First-principles data

Formula & Symmetry & System & Theory & Remark & Result & lab value \\
\hline
calcium copper aluminum germanide Ca2Cu3AlGe4 & P-4m2 & - & r2SCAN & - & theoretical band gap 0.00 eV & - \\
orthorhombic MgSiN2 & Pna21 & - & r2SCAN & - & Eb (hydrogenic donor) 83.9 meV; effective Bohr radius of a hydrogenic donor 10.3 Å; static dielectric constant for point-charge screening 8.3 & - \\
dysprosium gold silicide DyAu2Si2 & I4/mmm & - & r2SCAN & 4f levels left out & theoretical band gap 0.00 eV & - \\
indium aluminum antimonide InAlSb2 & P-4m2 & face: (1 1 2) & a search for surface states (r2SCAN+rVV10) & - & theoretical energy range of the band gap covered by surface states 0.09 eV; theoretical extent of occupied surface states into the band gap 0.00 eV; theoretical extension of empty surface states into the gap from the conduction band edge 0.09 eV & - \\
Hg3In & C222 & - & r2SCAN+rVV10 & - & cell volume per atom 24.8 Å3/atom & - \\
CeRhAsN & P4/nmm & - & r2SCAN & - & cell volume per atom 17.2 Å3/atom & - \\
In2SeS5 & P1 & - & r2SCAN+rVV10 & - & formation enthalpy -0.27 eV per atom & - \\
cobalt manganese selenide Co2MnSe4 & C2/m & - & r2SCAN+rVV10 & - & net spin moment 0.71 Bohr magnetons per atom & - \\
Ba2Sc2O5 & Ima2 & - & r2SCAN & - & formation enthalpy -3.41 eV per atom & - \\
calcium indium oxide CaIn2O4 & Fd-3m & - & HSEsol & - & formation enthalpy -2.12 eV per atom & - \\
indium niobium oxide InNbO3 & R-3 & - & r2SCAN+rVV10 & - & theoretical Eg^dir 1.17 eV & - \\
scandium indium sulfide ScInS3 & P21/m & - & r2SCAN+rVV10 & - & energy barrier for interlayer sliding 1.54 meV/Å^2; interlayer sliding barrier (at the harder gap if there are two) 1.54 meV/Å^2 & - \\
Cu2GaAlSe2S2 & C2 & - & r2SCAN & - & cell volume per atom 20.0 Å3/atom & - \\
indium tantalum selenide InTaSe2 & P-6m2 & neutral v(In), In-rich & r2SCAN+rVV10 & - & E_f 0.24 eV & - \\
bismuth rhodium selenide BiRhSe & P213 & - & r2SCAN & - & high-frequency dielectric constant ε∞ (r2SCAN) 27.14 & - \\
BaSiO3 & P21/c & - & r2SCAN+rVV10 & - & density ρ 4.66 g/cm³; E_compound − E_competing phases 12 meV/atom; atomization energy per atom 6.39 eV per atom & BaSiO3 (P212121): density = 4.4 g/cm³ \\
Ge2Te3 & C2/c & - & HSE06 & - & theoretical band gap 1.26 eV & - \\
calcium rhodium iridium oxide Ca2RhIrO6 & P21/c & - & r2SCAN & - & cell volume per atom 11.4 Å3/atom & - \\
intermetallic Lu2Fe3Al & R-3m & - & r2SCAN & - & formation enthalpy -0.20 eV per atom & - \\
strontium calcium silicide SrCaSi & Pnma & - & HSE06 & - & theoretical Eg^dir 0.84 eV; theoretical band gap in the presence of spin-orbit coupling 0.83 eV & - \\
calcium rhodium germanide CaRh2Ge2 & I4/mmm & - & r2SCAN & - & formation enthalpy -0.87 eV per atom & - \\
CuZn2AlS4 & I-42m & - & HSE06 & - & theoretical band gap 3.14 eV & - \\
zirconium indium carbide Zr5In2C3 & R-3m & (01-12) surface & r2SCAN & - & E_surf 1.81 J m-2 & - \\
intermetallic Ta2Mn3Ir & P63/mmc & - & r2SCAN & - & G-modulus 112 GPa; modulus of elasticity in tension 276 GPa & - \\